Calculated properties

RPBE//rev-vdW-DF2 run on elementary step RhH(PF3)2* → Rh(PF3)2* + H* at the Al/Rh-terminated (110) surface of RhAl (remark: this method puts whole depositions too far uphill) finished: ΔE_r (each adsorbed species calculated separately) = -0.22 eV
r²SCAN+rVV10//rev-vdW-DF2 run on cyclo[CH(SiCl2)CHCHCHCH](a) → cyclo[CH(SiCl)CHCHCHCH](a) + Cl(a) step on a NiSi2(111) slab with Si termination (remark: not checked against measurements) finished: ΔE_r (each adsorbed species calculated separately) = 0.18 eV
RPBE//r²SCAN+rVV10 run on Si(111) covered by 1 ML H (one per top Si atom), etch step (*Si)SiH2(OH) → *Si(OH) + SiH2(g) (SiH2 leaving), surface area of 1.15 nm² per cell (remark: r2SCAN+rVV10 missed its lab check on desorption; a structure isn't fully relaxed) finished: ΔE_r for forming the separated products = 2.50 eV
r²SCAN+rVV10//rev-vdW-DF2 run on scission of Rh(CH2CHCH2)2* into Rh(CH2CHCH2)(CH2CHCH)* and H* on Si-terminated MnP-type RhSi(011) (cell axes ordered b < a < c) (remark: this method puts whole depositions too far uphill) finished: ΔE_r (each adsorbed species calculated separately) = -0.11 eV
ωB97M-V//r²SCAN+rVV10 run on pristine monoclinic HfO2(-111), etch step *Hf + *OH + HCl(g) → *Hf-Cl + H2O(g) (HCl turning OH into H2O; once the site has reacted with 1 HCl), surface area of 1.31 nm² per cell (remark: not checked against measurements; other bonds change too) finished: overall reaction energy, separated reactants to separated products = -0.20 eV, overall reaction energy at the most favorable site found, separated reactants to separated products = -0.27 eV, product desorption energy = 0.59 eV
optB88-vdW//rev-vdW-DF2 run on reaction tmm* + O* → CH2C(CH)CH2* + OH* on Ru(0001), tmm: trimethylenemethane (remark: not checked against measurements) finished: ΔE_r (each adsorbed species calculated separately) = 1.04 eV
r²SCAN+rVV10 run on a-MoO3 with 4.1 OH/nm² (Mo native oxide model), reaction MoO2(acac)2 → MoO2(acac)* + acac* (with further changes of bonds; MoO2(acac)2 = bis(acetylacetonato)dioxomolybdenum), A = 1.46 nm² per cell (remark: not checked against measurements; one patch of a glass that a learned potential made) finished: reaction energy to the adsorbed products, relative to the separated reactants = -1.38 eV
optB88-vdW//r²SCAN+rVV10 run on amorphous Al2O3 surface with an OH density of 7.2 nm⁻², reaction O-H* + MoO2Cl2 → O-MoO2Cl* + HCl at a full inhibitor layer of 1,2,4-triazole (bound by triazole + OH* → C2H2N3* + H2O; 2.7 per nm²), A = 1.11 nm² per cell (remark: not checked against measurements; one patch of a glass that a learned potential made; the slab has a lower form) finished: reaction energy to the adsorbed products, relative to the separated reactants = -0.66 eV, overall reaction energy, separated reactants to separated products = -0.18 eV